| Compound | System | Functional | Remark | Result |
|---|---|---|---|---|
| free pair of neutral chlorine and lead atoms | lowest electronic state found, head-on collision, by centre-of-mass energy | scalar-relativistic MP2 | not checked against measurements | r_min at 300 eV 0.867 angstrom; r_min at 1000 eV 0.625 angstrom; r_min at 3000 eV 0.4356 angstrom |
| otherwise H-covered Si(001)-2×1, with one C atom just under the site | reaction Si2H6(g) → SiH3* + SiH3* (dissociative adsorption) at the two atoms of one dimer (bare Si and bare Si), 2.36 nm² cell | r2SCAN+rVV10 | - | product Si-Si bond distance (shorter of the two bonds formed) 2.34 angstrom; d(Si–Si) in the product, longer of two new bonds 2.35 angstrom |
| amorphous InGaZnO_x (In/Ga/Zn molar ratio 10/1/1) | In atom (with a share of the trapped electrons; neighbours O at 2.12, 2.13, 2.15 and 2.35 Å; nearest metal Zn at 3.00 Å; 2.68 Å from the defect) at interstitial H (charge -1; as a hydroxyl; nearest metals In at 2.6 Å, In at 2.7 Å, In at 2.7 Å, In at 2.8 Å and In at 2.9 Å) | HSE06 on r2SCAN geometries | such values missed their lab check, which had only other elements; a learned potential made the glass; it may ionize in a larger cell; metals trap two of the electrons, and in HSE06 such forms are almost never as stable as charge +1 | indium-115 quadrupolar coupling C_Q 150 MHz; EFG asymmetry parameter η 0.45 |
| NiAl (110) surface, bare before adsorption, with 1.1 × 10¹⁴ Cl atoms/cm² adsorbed | removal of one surface atom as Ni(g), 0.92 nm² cell | rev-vdW-DF2//r2SCAN+rVV10 | not checked against measurements; an upper bound | energy of removal at the most favourable site found, using surface ligands where any are needed 5.50 eV |